* MgCdZnO3 in P3m1, Cu substituting for Zn, 1 in 4: PBE+U total magnetic moment per cell 1 μ_B, max. atomic spin moment m<sub>s</sub> 0.669 μ_B
* (010)-oriented monoclinic Al<sub>5</sub>InAs<sub>6</sub> surface in Cm, monoclinic, d<sub>slab</sub> = 12.2 Å: DFT (PBE) conduction band minimum below the vacuum level 4.28 eV
* luzonite AlGa<sub>3</sub>As<sub>4</sub> in P-43m, cubic, Cd-for-Ga substitution (Cd<sub>Ga</sub>), 1-in-12 replacement: DFT (PBEsol) ΔE<sub>sub</sub> 1.06 eV
* (001)-oriented CaC2-type LaC<sub>2</sub> surface, d<sub>slab</sub> = 13.1 Å: DFT (LDA) WF 4.28 eV
* rhombohedral HfTaC<sub>2</sub> in R-3m, rhombohedral, Cl-for-C substitution (Cl<sub>C</sub>), 25% Cl doping: PW91 N(E) within ~0.4 eV of E<sub>F</sub> 0.451 states/eV per atom
* CaCdBi4O12 in Pm: MACE-MPA-0 (machine-learned potential) (remark: doubtful: the cell is unstable against strain in DFT) B<sub>0</sub> 84 GPa
* ordered ZnS0.25Se0.25Te0.5(010) slab in Cm, 6.3 Å thick: DFT (PBE) conduction band minimum below the vacuum level 3.59 eV
* trigonal WMoS<sub>3</sub>Se in P3m1, trigonal, neutral W vacancy (V<sub>W</sub>), relative to the pure elements, supercell of 24 atoms: rVV10 (remark: doubtful: it includes the strain energy of another functional's geometry) defect formation enthalpy ΔH<sub>f</sub> 5.53 eV
* (11-20)-oriented trigonal In<sub>2</sub>PSb surface in P3m1, trigonal, d<sub>slab</sub> = 6.7 Å: DFT (PBE) surface energy γ 0.35 J/m^2
* tetragonal In<sub>2</sub>GaAlN<sub>4</sub> in I-42m, tetragonal, neutral N vacancy (V<sub>N</sub>), relative to the pure elements, supercell of 32 atoms: DFT (PBE) defect formation enthalpy ΔH<sub>f</sub> 2.30 eV
* orthorhombic Pb<sub>2</sub>GeSi in Pmm2, orthorhombic: PET-OMAD-S (machine-learned potential) average volume per atom 30.5 A^3/atom
* orthorhombic Li<sub>2</sub>TaNbO<sub>6</sub> in Amm2, orthorhombic, neutral Li vacancy (V<sub>Li</sub>), relative to the pure elements, supercell of 30 atoms: DFT (LDA) (remark: doubtful: it includes the strain energy of another functional's geometry) defect formation enthalpy ΔH<sub>f</sub> 5.23 eV
* monoclinic CoPtNiAl<sub>3</sub> in C2/m, monoclinic, Au-for-Pt substitution (Au<sub>Pt</sub>), 1-in-4 replacement: DFT (PBE) N(E) within ~0.4 eV of E<sub>F</sub> 0.515 states/eV per atom, spin polarization near E<sub>F</sub> -9.84 %, max. atomic spin moment m<sub>s</sub> 0.535 μ_B
* (100)-oriented tetragonal SrZnNF surface in P4/nmm, tetragonal, d<sub>slab</sub> = 3.7 Å: HSE06@PBE calculated electronic band gap 2.00 eV
* C16 Zr<sub>2</sub>Ni, neutral interstitial C atom (C<sub>i</sub>), 24 atoms per supercell: DFT (PBE) largest displacement of a host atom 0.423 Å
* Al4P3As in Cm: DFT (PBE) average volume per atom 21.6 A^3/atom
* Ta12GaGe3 in Fm-3: DFT (PBE) (remark: doubtful) N(E) within ~0.4 eV of E<sub>F</sub> 0.990 states/eV per atom
* SnSiO4 in C2: DFT (PBE) E<sub>form</sub> -2.04 eV/atom
* Hf4Al2CN in P-3m1, (11-20) surface, 6.4 Å film: DFT (PBEsol) surface energy γ 2.32 J/m^2
* rhombohedral Si<sub>2</sub>GeSn in R3m, rhombohedral, C-for-Ge substitution (C<sub>Ge</sub>), 1-in-7 replacement: PET-OMAD-S (machine-learned potential) ΔE<sub>sub</sub> 1.00 eV
* orthorhombic CoNi<sub>3</sub>Si<sub>8</sub> in Pmmm, orthorhombic: DFT (r2SCAN) E<sub>form</sub> -0.40 eV/atom
* (100)-oriented orthorhombic Ag<sub>2</sub>CuSn surface in Pmmn, orthorhombic, d<sub>slab</sub> = 4.7 Å: DFT (PBE) WF 4.30 eV
* hexagonal Na<sub>3</sub>Sb in P6<sub>3</sub>/mmc, hexagonal, neutral interstitial Cu atom (Cu<sub>i</sub>), 24 atoms per supercell: DFT (r2SCAN) (remark: doubtful: the moment doesn't fit the electron count, so bands are partly filled on this k-mesh) total magnetic moment per cell 0.847 μ_B, max. atomic spin moment m<sub>s</sub> 0.015 μ_B
* (10-10)-oriented h-ZrRuP surface, d<sub>slab</sub> = 16.7 Å: DFT (PBE) N(E) within ~0.2 eV of E<sub>F</sub> 0.650 states/eV per atom